At the PBEsol on rescaled r2SCAN geometries level, a suspended (100)-oriented film, 1.03 nm in thickness, of osmium monosilicide (OsSi) (No. 221) (7 atomic layers, both faces Si-terminated, 300 K, current along [011]) (remark: not checked against measurements; functionals differ widely on its moments) shows a width-normalised ballistic conductance for a chemical potential shift of -0.2 eV of 10.2 G₀/nm, a width-normalised ballistic conductance for a chemical potential shift of -0.1 eV of 10.8 G₀/nm, a width-normalised ballistic conductance for a chemical potential shift of +0.1 eV of 12.1 G₀/nm and a width-normalised ballistic conductance for a chemical potential shift of +0.2 eV of 10.6 G₀/nm. According to rev-vdW-DF2//r2SCAN+rVV10, WCl5 adsorbed on bare GaN(10-10) (coverage 1.01 per nm², intact) (remark: not checked against measurements; at best metastable, as a reacted form is lower in r2SCAN+rVV10) has an energy of adsorption, negative when adsorption is favorable of -3.89 eV. At the PBEsol level, the band of the bend of OH bonded to Al and Hf (mixed with the Al-C stretch of CH3 bonded to Al and Hf; the lower in wavenumber of 2 such; one mode per cell) at the reacting site after the step O-H* + AlMe3 → O-AlMe2* + CH4 on hydroxylated (-111) surface of monoclinic HfO2 with 2.3 terminal OH/nm² and 2.3 bridging OH/nm² (1.3 nm² cell) (remark: not checked against measurements; the product may have lower forms) shows an infrared band strength per cell for out-of-plane polarisation of 1.7 km/mol. At the rev-vdW-DF2 level, a lone Zn adatom on the bare (010) face of NiSi (space group No. 62 in the Pnma setting, b shortest) (remark: the same calculation in r2SCAN+rVV10 missed its lab check on metal adatoms; probably depends on the cell's size; the thin slab distorts; the surface is metastable, as it has a lower form) shows an E_ads (vs. isolated atom, negative = bound) of -1.506 eV. According to harmonic transition-state theory on RPBE//rev-vdW-DF2, the reaction Al(CH3CH(CH2)CH3)(acac)* → Al(acac)* + CH3CH(CH2)CH3* on Al-terminated Ni2Al3(10-11) (acac: acetylacetonate) has a log10 of the forward rate constant in s⁻¹ at 200 °C of 0.2, a log10 of the forward rate constant in s⁻¹ at 300 °C of 2.5, a log10 of the forward rate constant in s⁻¹ at 400 °C of 4.1 and a log10 of the site-normalized backward rate constant in s⁻¹ at unit coverages, 300 °C of 3.5. According to r2SCAN+rVV10, the reaction O-H* + BEt3 → O-BEt2* + C2H6 (first ligand exchange) on hydroxylated α-Al2O3(0001), with 15.3 bridging OH per nm² (1.37 nm² cell) (remark: other bonds change too) has a transition-state shift in the cell's outward dipole with respect to the surface before the reaction step of -0.49 e Å, a vacuum-aligned highest occupied eigenvalue of the slab in the final state without any gas-phase product of -5.71 eV, a slab LUMO energy relative to vacuum after the reaction step (any gaseous product removed) of -0.78 eV and a change in outward dipole moment per cell from the pre-reaction to the post-reaction surface (any gaseous product removed) of -0.20 e Å. At the HSE06 level, a near-interface O vacancy with incorporated H in the GeO2/Ge(001) stack (0.4 Å into the amorphous GeO2 from interface 1) (remark: one site in one model; a metastable level; the passivant doesn't stay bonded at the defect; this method missed its lab check) shows a thermodynamic charge-state transition energy (+1/0) from the top of the germanium valence band of 0.52 eV and a thermodynamic charge-state transition energy (0/-1) from the top of the germanium valence band of 0.14 eV. At the LAK on r2SCAN geometries level, an O atom (bonded to 3 Ga; 2.85 Å from the defect) at interstitial H (charge +1; as a hydroxyl; nearest metals Ga at 2.5 Å, Ga at 2.6 Å, Ga at 2.6 Å, Ga at 3.1 Å and Ga at 3.2 Å) in amorphous InGaZnO_x (In/Ga/Zn molar ratio 1/4/1) (remark: such values missed their lab check; a learned potential made the glass) shows a ¹⁷O C_Q of 4.69 MHz. At the PBEsol ΔSCF on r2SCAN+rVV10 geometries level, an O atom (bonded to C and Si, and to Zr of the surface; one of 3 alike) of intact adsorbed Si(OEt)4 on hydroxylated monoclinic ZrO2(-111), with 4.5 bridging OH per nm² (coverage 0.75 per nm²) (remark: its lab check passed, but had no case like this; a bond of the surface opens) shows an O 1s binding energy (referenced to the vacuum level of the adsorbate-free surface, calibrated to one measured line) of 537.21 eV and an O 1s CLS relative to the substrate component of 2.38 eV. At the r2SCAN ΔSCF on r2SCAN+rVV10 geometries level, an N atom (in C8H24N4Ta; bonded to 2 C and Ta; N-C 1.45 to 1.46 Å, N-Ta 2.04 Å) of the adsorbed product of the step Ta(NMe2)5 → Ta(NMe2)4* + NMe2* on bare Ge(100) in the p(2×2) buckled-dimer reconstruction (coverage 0.78 per nm²) (remark: its lab check passed, but had no case like this; the product may have lower forms) shows a N 1s binding energy (referenced to the vacuum level of the adsorbate-free surface, calibrated to one measured line) of 403.28 eV. According to rev-vdW-DF2//r2SCAN+rVV10, the reaction O(surface) + Cl2(g) → 2 Cl(surface) + 1/2 O2(g) on initially bare anatase TiO2(001), after replacing 7.0 O per nm² by 2 Cl each (1.28 nm² cell) (remark: not checked against measurements; a rebuilt layer, which a real surface needn't reach; the starting surface has a lower form) has a ΔEr averaged over coverage from 0 to this value of -0.15 eV. At the HSE06 level, a Ge vacancy near the interface of SiO2 on Si0.75Ge0.25(110) strained to Si (2.9 Å into the Si0.75Ge0.25 from interface 1, at a site bonded to 1 Ge + 3 Si) (remark: one site in one model) shows a net magnetic moment (spin only) in charge state 0 of 0.00 μ_B and a closest Si···Ge approach across the vacancy at charge state 0 of 2.79 Å. At the r2SCAN+rVV10//rev-vdW-DF2 level, the reaction HCHO* → HCO* + H* on Rh(111) precovered with 1.9 (Cp) per nm² (1.57 nm² cell) (remark: the same calculation in rev-vdW-DF2 missed its lab check on clean surfaces' barriers; the slab's lower magnetic state isn't used) shows a transition-state energy relative to the adsorbed reactant of 0.06 eV and an Ea,rev (from separately adsorbed products) of 0.66 eV. According to r²SCAN, the Ge_Ga–F_O pair in beta-gallium oxide (charge 0, on the O site with 3 Ga at 1.84 to 1.94 Å and the Ga site with 4 O at 1.84 to 1.87 Å) (remark: such values missed their lab check) has an initial-state chemical shift of the oxygen 1s binding energy for one atom 3.4 Å from the centre of the defect, referenced to the perfect lattice of -0.19 eV, an initial-state ΔEB(O 1s), defective minus perfect crystal, for a single atom 3.5 Å from the defect centre (lower signed value of 2 site types there) of -0.25 eV, an initial-state O 1s core-level binding energy shift relative to the pristine crystal for an atom 3.5 Å from the defect center (higher value of 2 inequivalent site types at that distance) of 0.09 eV, an initial-state chemical shift of the oxygen 1s binding energy for one atom 3.6 Å from the centre of the defect, referenced to the perfect lattice of 0.00 eV, an initial-state chemical shift of the oxygen 1s binding energy for one atom 4.5 Å from the centre of the defect, referenced to the perfect lattice of 0.19 eV and an initial-state chemical shift of the oxygen 1s binding energy for one atom 5.6 Å from the centre of the defect, referenced to the perfect lattice of -0.18 eV. At the rev-vdW-DF2 level, the band of the symmetric Si-F stretch of F bonded to Mo and Si (one mode per cell) at the reacting site before the step F* + SiF3* → SiF4 (earlier: SiF4 dissociates at its bond to F) on bare Mo(110) surface (1.1 nm² cell) (remark: such values missed their lab check in r2SCAN+rVV10) shows a vibrational frequency in the harmonic approximation of 638 1/cm. At the HSE06 level, the N_O–Al_Si pair in zircon (ZrSiO4) (charge +3, spin 1/2, about C1 symmetry, nucleus: Zr with 8 O at 2.02 to 2.44 Å, 3.31 Å from the atom with the most spin) (remark: the isotropic part is numerically unsure by about 3 MHz; the isotropic part lacks core polarization) shows an a_iso(⁹¹Zr) of -13.7 MHz. According to r2SCAN ΔSCF on r2SCAN+rVV10 geometries, a C atom (bonded to 3 C and Ga; one of 3 alike) of intact adsorbed Ga(tBu)3 on α-cristobalite SiO2(101) with 4.9 single silanols per nm² (coverage 0.61 per nm²) (remark: its lab check passed, but had no case like this) has a C 1s binding energy (referenced to the vacuum level of the adsorbate-free surface, calibrated to one measured line) of 288.81 eV. At the r2SCAN+rVV10//rev-vdW-DF2 level, the reaction Mo(N(CH3)2)2* → Mo(N(CH3)2)* + N(CH3)2* on Mo/Si-terminated tetragonal MoSi2(110) (remark: this method puts whole depositions too far uphill) shows a ΔE_rxn (species adsorbed separately) of 1.07 eV. At the LDA on r2SCAN+rVV10 geometries level, an orthorhombic (Pca2_1) ZrO2(001) ferroelectric capacitor with W(110) electrodes at zero bias (8 cation planes thick, bcc W strained to fit the film, abrupt single-domain model, polarization counted from cubic fluorite, with 1/2 F added for each outermost cation at its top interface, at the bottom electrode) (remark: the same calculation in r2SCAN+rVV10 missed its lab check; includes any change in the interface's bonding) shows a Φn(P away from electrode) − Φn(P toward electrode) of -0.27 eV. At the r2SCAN on r2SCAN+rVV10 geometries level, a surface Ir atom (bonded to 9 Ir, and to N of the adsorbate; 1.1 Å below the adsorbate-free surface's top heavy atom) beside reacted Co(CO)3(NO) (split into C2CoNO3 (on Ir) and CO (on Ir and O)) on Ir(111) with a quarter monolayer of O adsorbed at fcc hollows in a (2×2) pattern (coverage 0.98 per nm²) (remark: other products may be lower) shows a net Bader charge of the iridium atom in the ground state of 0.12 e and a QTAIM charge of Ir in the presence of the core hole, including the hole's charge of -0.04 e. According to rev-vdW-DF2, CH3* + SiH* formation from SiHCH3* on the (210) plane of HfSi with a terminating Si layer (unit cell edges b < c < a) (remark: not checked against measurements) has a ΔE_rxn (species adsorbed separately) of 0.81 eV. At the RPBE level, a single Bi adatom on clean RuAl(110) (remark: the same calculation in r2SCAN+rVV10 missed its lab check on barriers) shows a surface migration energy by the hopping mechanism, easiest direction of 0.498 eV. According to RPBE, an isolated Ru adatom on Ni(111) under 1.5% biaxial tensile strain has a shortest distance to an Ni atom at the transition state of the lowest-barrier hop of 2.30 Å, a height h at the TS of the most favorable hop, above the top atom of the clean surface of 1.77 Å, a q_Bader at the saddle point of the easiest hop of 0.03 e and a magnitude of the adatom's Hirshfeld magnetic moment (spin only) at the easiest hop's transition state of 2.40 μ_B. At the PBEsol ΔSCF on r2SCAN geometries level, the Zr_Y–Zr_Y pair in cubic yttrium oxide (charge 0, on the Y site with 6 O at 2.25 to 2.33 Å, atom: Zr with 6 O at 2.10 to 2.72 Å, part of the defect) (remark: such values missed their lab check, which had only other elements) shows a Zr 3d core-level shift with respect to Zr_Y in the +1 charge state of -1.30 eV.